| Compound | System | Functional | Remark | ⁷¹Ga C_Q [MHz] |
|---|---|---|---|---|
| amorphous GaZnO_x (Ga/Zn = 5/1) | Ga atom (bonded to 4 O; 2.98 Å from the defect) at interstitial H (charge -1; as H on metal; nearest metals Ga at 1.7 Å, Ga at 1.8 Å, Ga at 2.8 Å, Ga at 3.0 Å and Ga at 3.6 Å) | HSE06 on r2SCAN geometries | such values missed their lab check; a learned potential made the glass; usually not the lowest form at this charge; includes a lasting rearrangement of the glass | -13.5 |